Calculated properties

At the r²SCAN+U, with HSE06's ε∞ level, Ca4CrRhV2O12 [P-1] shows a highest zone-centre phonon wavenumber with the longitudinal-optical (LO) correction of 789 cm-1 and a greatest of the three principal refractive indices of 2.63. According to r²SCAN+U, with HSE06's ε∞, MnO₅SiTi [P-1] has a highest zone-centre phonon wavenumber with the longitudinal-optical (LO) correction of 1049 cm-1 and a static birefringence of 6.86. According to r²SCAN+U, with HSE06's ε∞, Cu₃Nb₂O₈ [P-1] has a highest zone-centre phonon wavenumber with the longitudinal-optical (LO) correction of 872 cm-1 and a static birefringence of 1.02. At the r²SCAN+U+rVV10, with HSE06's ε∞ level, BCuF₅ [C2/c] shows a highest zone-centre phonon wavenumber with the longitudinal-optical (LO) correction of 1174 cm-1 and a combined spectral width of the hyperbolic regions of 300 cm-1. At the r²SCAN+U, with HSE06's ε∞ level, MgO₄V₂ [I4₁/a] shows a highest zone-centre phonon wavenumber with the longitudinal-optical (LO) correction of 749 cm-1 and a greatest of the three principal refractive indices of 2.08. According to r²SCAN+U, with HSE06's ε∞, FeAlF5 [Immm] has a highest zone-centre phonon wavenumber with the longitudinal-optical (LO) correction of 787 cm-1 and a static birefringence of 0.43. At the r²SCAN+U, with PBEsol+U's ε∞ level, Be₁₅CrO₁₆ [P-4m2] shows a highest zone-centre phonon wavenumber with the longitudinal-optical (LO) correction of 1097 cm-1 and a wavenumber span over which the real part of the dielectric function ε1 is negative, within 770 to 1250 cm⁻¹ of 234 cm-1. According to r²SCAN, with HSE06's ε∞, Gd₂O₅Zr [Cmcm] has a highest zone-centre phonon wavenumber with the longitudinal-optical (LO) correction of 758 cm-1 and a static birefringence of 0.77. According to r²SCAN+U, with PBEsol+U's ε∞, FeO₁₆SbTi₆ [C2/m] has a highest zone-centre phonon wavenumber with the longitudinal-optical (LO) correction of 805 cm-1 and a static birefringence of 7.07. According to r²SCAN+U, with HSE06's ε∞, CrO₁₂Sr₄TiV₂ [Cmmm] has a highest zone-centre phonon wavenumber with the longitudinal-optical (LO) correction of 830 cm-1 and a greatest of the three principal refractive indices of 2.44. At the r²SCAN+U, with HSE06's ε∞ level, Magnéli phase O₁₃Ti₇ shows a highest zone-centre phonon wavenumber with the longitudinal-optical (LO) correction of 846 cm-1 and a greatest of the three principal refractive indices of 2.85. According to r²SCAN+U, with HSE06's ε∞, O₄TiV [P-42₁m] has a highest zone-centre phonon wavenumber with the longitudinal-optical (LO) correction of 869 cm-1 and a greatest of the three principal refractive indices of 2.64. At the r²SCAN+U, with HSE06's ε∞ level, CuNa₂O₄Ti [C2/m] shows a highest zone-centre phonon wavenumber with the longitudinal-optical (LO) correction of 688 cm-1. According to r²SCAN+U, with HSE06's ε∞, FeVO4 [Cmcm] has a highest zone-centre phonon wavenumber with the longitudinal-optical (LO) correction of 1014 cm-1 and a static birefringence of 0.51. According to r²SCAN+U, with HSE06's ε∞, NiV2O6 [P21/c] has a highest zone-centre phonon wavenumber with the longitudinal-optical (LO) correction of 914 cm-1 and a static birefringence of 2.90. According to r²SCAN+U, with HSE06's ε∞, NiNb2O6 [P42/n] has a highest zone-centre phonon wavenumber with the longitudinal-optical (LO) correction of 867 cm-1 and a greatest of the three principal refractive indices of 2.34.